Computed values

We ran r²SCAN on Mn substituting for Nb in Ti2NbRu6Al3 (space group P-3m1) (1 in 4) and found that its substitution energy is 0.9 eV.
When thortveitite-type Sc2Ge2O7 (space group C2/m) is calculated with PBE0, the calculated widest gap near the Fermi level is 7.094 eV and the calculated gap between filled and empty levels is 7.094 eV.